Formula  Symmetry  System  Method  Remark  Result
amorphous In-Ga-O with In:Ga = 1:5  -  O atom (bonded to 1 In and 2 Ga; 3.13 Å from the defect) at interstitial H (charge +1; as a hydroxyl; nearest metals Ga at 2.5 Å, Ga at 2.6 Å, In at 2.7 Å, Ga at 3.2 Å and Ga at 3.4 Å)  LAK on r2SCAN geometries  such values missed their lab check; a learned potential made the glass; includes a lasting rearrangement of the glass  electric quadrupole coupling constant C_Q of the O-17 nucleus 6.03 MHz
hydroxyl-terminated beta-Ga₂O₃ (010) surface carrying 5.8 OH/nm² at terminal sites and 5.8 OH/nm² at bridging sites  -  C atom (in C5H5Mg; bonded to H, 2 C and Mg; one of 5 alike) of the adsorbed product of the step O-H* + MgCp2 → O-Mg(C5H5)* + CpH, θ = 0.73 nm⁻²  r2SCAN+rVV10  the product may have lower forms  interatomic distance between bonded C and H atoms 1.08 Å; bonded C–C distance 1.41 Å; interatomic distance between bonded C and Mg atoms 2.46 Å; Δz above the uppermost heavy atom of the adsorbate-free surface 1.8 Å
θ-aluminium oxide  -  nitrogen–vacancy defect pair (NO–VAl), charge -1, spin 1/2, on the Al site with 4 O at a mean 1.77 Å and the O site with 3 Al at a mean 1.79 Å, about C1 symmetry, nucleus: Al with 5 O at 1.82 to 1.97 Å and 1 N at 2.02 Å, part of the defect, 2.02 Å from the atom with the most spin  r2SCAN on HSE06 geometries  this charge is never the stable one  Voronoi spin population of the atom -0.001 electrons
the reaction RhCl3* → RhCl2* + Cl* on Si-terminated MnP-type RhSi(011) (axes b < a < c) precovered with 15.2 H per nm²  -  1.58 nm² cell  harmonic transition-state theory on r2SCAN+rVV10//rev-vdW-DF2  the same calculation in rev-vdW-DF2 missed its lab check on clean surfaces' barriers; the saddle has no imaginary mode on a rigid slab; may be too fast, as any rise to the separated fragments isn't counted  log10 of the reactive uptake coefficient at 300 °C, excluding site blocking by the layer 0.0
amorphous Ga-Zn-O with Ga:Zn = 2:1  -  O atom (of a hydroxyl; neighbours Ga at 2.00 Å (which has 4 O), Zn at 2.01 Å (4 O), Ga at 2.19 Å (3 O); H at 1.008 Å; 1.01 Å from the defect) at interstitial H (charge -1; as a hydroxyl; nearest metals Ga at 2.5 Å, Zn at 2.5 Å, Ga at 2.5 Å, Ga at 2.7 Å and Ga at 2.8 Å)  LAK ΔSCF on r2SCAN geometries  a learned potential made the glass; metals trap two of the electrons; without the cell's charged background, about 0.2 eV higher per unit of positive charge  O 1s binding energy relative to the average for oxygen in the defect-free film 1.39 eV
InSb (F-43m) with O on 1.56% of the Sb sites (2.3×10²⁰ cm⁻³)  -  periodic array of neutral dopants, at the undoped r2SCAN+rVV10 lattice, no spin-orbit coupling  r2SCAN  not checked against measurements; one dopant per cell can't show mixed charge states  host-band free-carrier count per dopant 0.00
adsorbate-free Al (111) facet  -  O atom (in O3Ru; bonded to Ru, and to 2 Al of the surface; one of 2 alike) of reacted RuO4 (split into O3Ru (on Al) and O (on Al)), θ = 0.91 nm⁻²  RPBE ΔSCF on r2SCAN+rVV10 geometries  its lab check passed, but had no case like this; other products may be lower  O 1s core-level binding energy relative to E_F (calibrated against one experimental peak) 530.71 eV
4H-carborundum  P6₃mc, no. 186  boron–chlorine defect pair (BSi–ClC), 4H polytype, charge -1, spin 1/2, on the hexagonal site of C and the quasi-cubic site of Si, about C1 symmetry, nucleus: Si with 4 C at 1.88 to 1.90 Å, 2.67 Å from the atom with the most spin  PBEsol on HSE06 geometries  -  Voronoi spin population of the atom 0.054 electrons
CH₃CH₂I* decomposition to CH₃CHI* + H* over Ir(111) in the presence of coadsorbed ethylcyclopentadienyl (EtCp) at 1.9 nm⁻²  -  lateral cell area: 1.61 nm²  rev-vdW-DF2  this method missed its lab check on clean surfaces' barriers; a reactant or product has no intact minimum  reaction barrier measured from the adsorbed reactant 1.03 eV
the aqueous cleavage of the Ge-H bond of GeH2(GeH3)-H (a cluster model of germanium) by F⁻ with NH4⁺  -  3 further explicit waters, etchant at 1 mol/L, its parts already together, direct path with no adduct  ωB97M-V/SMD//B3LYP-D4  this method missed its lab check; ωB97M-V's barriers for Ge and SiGe are far above those from measured etch rates  gas-phase electronic contribution to the activation free energy at 25 °C 103.2 kJ mol⁻¹; solvation contribution to the Gibbs free energy of activation (implicit solvent, 25 °C) 1.6 kJ mol⁻¹; contribution of the zero-point energy change to the free energy of activation at 25 °C -4.1 kJ mol⁻¹; finite-temperature enthalpy correction to the Gibbs free energy barrier (without ZPVE) at 25 °C 2.5 kJ mol⁻¹; −TΔS‡ at 25 °C 43.3 kJ mol⁻¹
Si(100)-(2×1):Br with Br–Si–Si–Br dimers  -  C atom (in C2H6In; bonded to 3 H and In; one of 2 alike) of reacted InMe3 (split into C2H6BrIn (with Br from the slab, with no bond to the surface) and CH3 (on Si)), θ = 0.85 nm⁻²  r2SCAN ΔSCF on r2SCAN+rVV10 geometries  its lab check passed, but had no case like this; other products may be lower  C 1s core ionization energy (relative to the vacuum level of the surface with no adsorbate, calibrated using one experimental peak) 288.54 eV
a Si vacancy near the interface of Si3N4 on Si(001)  -  3.8 Å into the Si from interface 1, at a site bonded to 4 Si  HSE06  one site in one model; the defect moves or rebonds away from this site; includes a wider rearrangement of the stack; the carrier is trapped on other atoms nearby; its rebonding leaves an atom further out short of a bond; not converged with the cell's size; this method missed its lab check  disproportionation energy U_eff for 2 D^q → D^(q+1) + D^(q−1), q = 0 0.66 eV; disproportionation energy U_eff for 2 D^q → D^(q+1) + D^(q−1), q = -1 0.26 eV
reaction 13/2 [Al(N(CH3)2)3]2(g) + 12 Ti(CH3)Cl3(g) → Ti3Al(s) + 12 Al(N(CH3)2)2(CH3)(g) + 9 TiCl4(g) + 15/2 HN(CH3)2(g) + 15/2 CH3NCH2(g)  -  -  rev-vdW-DF2  this method missed its lab check, putting depositions too far uphill  reaction Gibbs energy at 300 °C with all gaseous species at partial pressures of 1 bar 3.90 eV; reaction Gibbs energy at 400 °C with all gaseous species at partial pressures of 1 bar 0.84 eV
O-precovered Ru(0001) (0.25 ML, hcp sites, 2×2)  -  C atom (bonded to 3 H and C; one of 3 alike) of intact adsorbed tBuOH, θ = 0.99 nm⁻²  PBEsol ΔSCF on r2SCAN+rVV10 geometries  not checked against measurements; the hole is probably overscreened in this small cell  core-level C 1s binding-energy shift (relative to C bonded to 3 H and C in gaseous tBuOH, after adding the adsorbate-free surface's work function) -0.47 eV
Q³ α-cristobalite SiO₂(101) surface (4.9 SiOH nm⁻²)  -  band of the symmetric Ru-C stretch of C bonded to O and Ru (one mode per cell) at the reacting site before the step O-Ru(C5H5)(CO)2* + H2O → O-Ru(OH)(CO)2* + CpH (earlier: RuCpEt(CO)2 binds at O-H and loses Et as C2H6), A_cell = 1.6 nm²  rev-vdW-DF2  such values missed their lab check in r2SCAN+rVV10; less sure, as it couples to atoms that were held  harmonic vibrational frequency 481 1/cm
(001) silicon with a Si₄O₅N₂ overlayer  -  Si dangling bond (backed by three Si, a model of the Pb1 centre) with added Br near the interface, 1.1 Å deep in Si, measured from interface 2  HSE06  one site in one model; the site was built around H, so may be tight; a lower structure may be missing; not checked against measurements  energy required to remove the Br atom to a free neutral atom at fixed defect charge 0 1.46 eV; energy gained on binding a free bromine atom when the Fermi level lies at the valence band maximum of silicon 1.33 eV; Br binding energy with respect to the isolated atom, Fermi energy at the centre of the Si band gap (positive if binding is favourable) 1.46 eV; binding energy referenced to a single Br atom in vacuum (n-type limit with E_F at the Si CBM, positive for exothermic binding) 1.46 eV